Simulation summary

According to DFT-PBE, a neutral vacant N site (Va_N) (next to 5 Hf and 1 Ti) in Hf3TiN4 in Pmm2 (32-atom host supercell) has a mean outward shift of the defect site's first shell of neighbours of 0.037 Å and a largest shift of a host atom of 0.081 Å.
At the r²SCAN+SOC level, LuAl3 in P63/mmc shows a volume of 18.3 Å³ per atom.
According to HSE06@PBE, a (010) slab of BaSeS in Cc (9.6-Å-thick slab) has a computed band gap of 2.30 eV.
At the DFT-PBEsol level, Hg2Al3InTe8 in C2 shows a hole mass (harmonic mean over directions) of 0.207 m_e and an energy of mixing from HgAl2Te4 and HgIn2Te4 in the I-4 structure of 2.933 meV/atom.
At the DFT (r2SCAN) level, a (110) slab of H4NBr phase IV (8.4-Å-thick slab) shows a distance between the film's outermost nuclei of 7.151 Å and a shortest distance between two atoms of 1.018 Å.
At the DFT-PBE level, Sr at the Y position (Sr_Y) in YScInN3 in P3m1 (1 out of 4) (remark: doubtful) shows a net spin moment of the cell of 0.000 μB and a largest spin moment on one atom of 0.000 μB.
At the revPBE level, a (110) slab of B2 NiMn in Pm-3m (6.1-Å-thick slab) shows a density of states within about 0.2 eV of the Fermi level of 0.734 states/eV per atom, a spin polarisation near the Fermi level of -20.59 % and a largest spin moment on one atom of 3.782 μB.
At the DFT-PBE level, a neutral vacant Ge site (Va_Ge) (next to 1 Ge and 3 Si) in Ge2Si in P3m1 (24-atom supercell, Ge-rich conditions) (remark: doubtful) shows a defect formation energy of 2.22 eV.